Within harmonic transition-state theory on rev-vdW-DF2, hydrogen transfer from adsorbed SiH2N(C(CH3)(NCH3))(CH3) to the Rh(111) surface leaving adsorbed SiHN(C(CH3)(NCH3))(CH3) (remark: this method missed its lab check on barriers; no saddle was found on the path; a reactant or product has no intact minimum) is found to have a log10 of the backward rate constant in site⁻¹ s⁻¹ at 300 °C and unit coverages of 11.8.
the bond-breaking step that turns adsorbed SiFN(CH3)2 into adsorbed SiN(CH3)2 plus fluorine adatom on Ni/Si-terminated NiSi(111) was studied in harmonic transition-state theory on rev-vdW-DF2 (remark: this method missed its lab check on barriers), where its log10 of the backward rate constant in site⁻¹ s⁻¹ at 300 °C and unit coverages equals 3.0.
HF(ads) → F(ads) + H(ads) on Mo(110) with 7.1 F atoms per nm² preadsorbed (1.12 nm² surface supercell) was studied in harmonic transition-state theory on RPBE//rev-vdW-DF2 (remark: the layer rearranges into a higher form than its reference, and a lower one may exist), where its log10 of the backward rate constant in site⁻¹ s⁻¹ at 300 °C and unit coverages equals 0.2.
Within harmonic transition-state theory on rev-vdW-DF2, the reaction Cu(P(CH3)3)(acac)* → Cu(acac)* + P(CH3)3* on Al-terminated θ-CuAl2(001) (acac: acetylacetonate) (remark: this method missed its lab check on barriers; the surface itself rearranges; the barrier may be far too high, as the path may not begin at the reactant's lowest pose) is found to have a log10 of the backward rate constant in site⁻¹ s⁻¹ at 300 °C and unit coverages of 7.5.